Heusler MnCo2Sb (Fm-3m) was studied in DFT (r2SCAN), where its atomic volume equals 13.3 Å^3/atom.
WNbMoAl intermetallic (P4mm) was studied in DFT (PBEsol), where its density of states N(E) averaged over approximately E_F ± 0.2 eV equals 0.930 states/eV per atom, its Voigt–Reuss–Hill shear modulus equals 63.47 GPa, its E_VRH equals 172.9 GPa, its C11 equals 257.4 GPa, its C12 equals 185.3 GPa and its C13 equals 185.4 GPa.
Cd6S4SeTe (P3m1) was studied in Stillinger-Weber (force field), where its atomic volume equals 26.7 Å^3/atom.
ZnLaPtAu (R3m) was studied in DFT (r2SCAN), where its electron-phonon resistivity at 300 K equals 18.2 μΩ-cm.
potassium cadmium oxide (K2CdO2) (I4/mmm) was studied in MACE-MPA-0 (machine-learned potential), where its C44 equals 8.20 GPa, its Poisson's ratio (Voigt–Reuss–Hill average) equals 0.295, its longitudinal sound velocity v_l (polycrystalline) equals 3.774 km s⁻¹, its transverse sound velocity v_t of the polycrystalline aggregate equals 2.037 km s⁻¹ and its Debye temperature Θ_D from the average sound velocity equals 238.4 K.
sodium yttrium silver bromide (Na2YAgBr6) (R3) was studied in MACE-MPA-0 (machine-learned potential), where its C44 equals 2.25 GPa, its maximum phonon frequency at Γ (simulation cell) equals 190.7 cm⁻¹, its Poisson's ratio (Voigt–Reuss–Hill average) equals 0.360, its longitudinal sound velocity v_l (polycrystalline) equals 2.050 km s⁻¹, its transverse sound velocity v_t of the polycrystalline aggregate equals 0.958 km s⁻¹ and its Debye temperature Θ_D from the average sound velocity equals 99.38 K.
HfIrSn (F-43m) was studied in optB88-vdW, where its softest optical mode frequency at q = 0 (negative if unstable) equals 135.6 cm⁻¹.
Within DFT (r2SCAN), Ag2CuSbTe4 (I-42m) (uniaxial strain ε = +2% along [100]) is found to have an atomic volume of 31.4 Å^3/atom.